Computed values

HSE06, on the structure from r2SCAN, of the electrons alone, at long wavelengths predicts that NaGdMnTiO<sub>6</sub> (space group Pc) has a HSE06 birefringence of 0.021 and a HSE06 refractive index of 2.414.
HSE06, on the structure from r2SCAN+D4, of the electrons alone, at long wavelengths gives platinum(IV) selenide (space group R-3m) a HSE06 birefringence of 1.285 and a HSE06 refractive index of 3.610.